Crystal  Symmetry  Case  Theory  Result  expt.
lanthanum lutetium bismuth oxide (LaLuBiO2)  C2/m  -  r2SCAN+rVV10  transport spin polarisation Pt (negative for minority spin) 0.0 %; rms Fermi velocity 10.47 10⁵ m/s; bulk resistivity times mean free path, ρ0λ 27.1 10⁻¹⁶ Ω m²; resistivity–mean free path product along the most favorable axis 18.1 10⁻¹⁶ Ω m²; maximum Drude plasma frequency 5.41 eV; maximum-to-median ratio of the three principal plasma frequencies 1.0  -
Mg5InGa  C2/m  -  r2SCAN, from the optical spectrum  Drude plasma frequency 5.03 eV  -
SrZnAsP  Imm2  -  r2SCAN+rVV10  volume 21.6 Å³ per atom  -
Tl2AsF5  Fmm2  -  r2SCAN+rVV10  ρ_calc 6.52 g/cm^3; E_compound − E_competing phases 56 meV per atom; cohesive energy 3.56 eV per atom  -
AgIBr  P-1  wavelength: 700, thickness: 10  r²SCAN  CIE 1976 colour parameter b* 15; C* 15; solar absorptance of a flat surface 57 %; luminous transmittance in daylight (10 nm film) 81 %; spectral width of the hyperbolic region 1.83 eV; reflectance difference between polarizations at 700 nm 55 points  -
TlSbP2Se6  Pc  -  r2SCAN+rVV10  volume 27.1 Å³ per atom  -
Pt2P3S  P-1  -  HSE  calculated minimum direct energy gap 1.43 eV  -
Ca3SnGe2Te6  Pm  -  HSE  calculated minimum direct energy gap 1.11 eV  -
AgO (silver(II) oxide)  I41/a  -  r²SCAN  ρ_calc 7.65 g/cm^3; E_compound − E_competing phases -33 meV per atom; cohesive energy 3.01 eV per atom  AgO (P21/c): density = 7.483 g/cm³ (298 K)
vanadium molybdenum phosphide (V2MoP)  P42/mmc  -  r²SCAN  net magnetization 0.00 μ_B/atom  -
defect pyrochlore TlTaO3  -  -  r²SCAN  net magnetization 0.00 μ_B/atom  -
alpha-Bi2O3  P21/c  -  r2SCAN+rVV10  formation energy from the elements -1.35 eV per atom  formation enthalpy = -578 kJ/mol (298 K)
CuBO2  R-3m  -  r²SCAN  ρ_calc 5.88 g/cm^3; E_compound − E_competing phases 710 meV per atom; cohesive energy 5.06 eV per atom  -
tantalum selenide (TaSe4)  Cccm  -  r²SCAN  net magnetization 0.00 μ_B/atom  -
Li3NbO4 (lithium orthoniobate)  Pmn21  -  GGA-PBEsol  calculated E_gap 5.26 eV  -
palladium silver hydride (PdAg2H2)  P-3m1  -  r²SCAN  formation energy from the elements 0.01 eV per atom  -